GGA-PBE run on Sr2PbTi3O9 in #123, -0.5% equibiaxial strain in (001) finished: computed direct band gap = 2.097 eV
DFT-LDA run on Ga2AlAs3 in Imm2 finished: computed VBM–CBM gap = 0.7 eV
GGA-PBE run on rocksalt scandium phosphide (remark: without LO-TO splitting) finished: top zone-centre optical mode = 301 cm^-1
GGA-PBE run on FeRhPdSn in #216, at 15 gigapascals finished: magnetization M = 0.8 μB/atom
GGA-PBE run on La2CdGeO6 in #123 (remark: doubtful) finished: mean density of states in a window of roughly ±0.2 eV centred on E_F = 0.152 states/eV per atom
HSE06@PBE run on GaAl2PAs2 in #156, +1% strain along the [0001] axis, no transverse cell relaxation finished: computed VBM–CBM gap = 1.9 eV
GGA-PBE run on Co3PdNi2 in #156 finished: formation energy = 0.1 eV/atom
GGA-PBE run on Ba2HgZnO4 in #123, +2% equibiaxial strain in (001) (remark: without LO-TO splitting) finished: top zone-centre optical mode = 588 cm^-1
MACE-MPA-0 (machine-learned potential) run on α-tin monoxide in #129 (remark: doubtful: it includes the strain energy of another functional's geometry) finished: total-energy difference E − E_Cmc21 = -122.1 meV/atom
PET-MAD-S 1.6 (machine-learned potential) run on Ba2ZrTiO6 in #123, uniaxially strained by +2% along [110] finished: E_strained − E_unstrained = 4.299 meV/atom, longitudinal stress in uniaxial tension (+) or compression (−) = 4.862 GPa
GGA-PBE run on BaFe2P4 in #70 finished: cell volume per atom = 17 A^3/atom
GGA-PBE run on CoCu3 in #123 finished: magnetization M = 0.4 μB/atom
GGA-PBE run on CsCl-type TiCo finished: magnetization M = 0.4 μB/atom
GFN1-xTB (tight binding) run on β-silicon nitride, +1.5% biaxial strain in (0001), no Poisson relaxation finished: E_strained − E_unstrained = 7.398 meV/atom, average in-plane normal stress (+ tensile, − compressive) = 6.758 GPa
HSE run on tin disulfide (SnS2), two-dimensional crystal finished: computed VBM–CBM gap = 2.4 eV
vdW-DF run on ScB3N4 in #187 (remark: doubtful: it includes the strain energy of another functional's geometry) finished: formation energy = -0.1 eV/atom